[r2SCAN on r2SCAN+rVV10 geometries] NH2/NH-terminated β-Si3N4(0001) with 6.0 NH2 nm⁻² and 6.0 NH nm⁻², N atom (in C4H12N2Si; bonded to 2 C and Si; N-C 1.45 Å, N-Si 1.71 Å) of the adsorbed product of the step N-SiH(NMe2)2* + H → N-SiH(NMe2)(NMeCH2)* + H2 (earlier: SiH(NMe2)3 binds at N-H and loses NMe2 as HNMe2), adsorbate coverage of 0.67 per nm² (remark: the product may have lower forms): Bader charge of N (ground state) = -1.56 e, Bader charge of N (with the core hole, counting its charge) = -1.33 e, adsorbate's gain of Bader electrons with the core hole (which overstates the charge transfer) = 0.11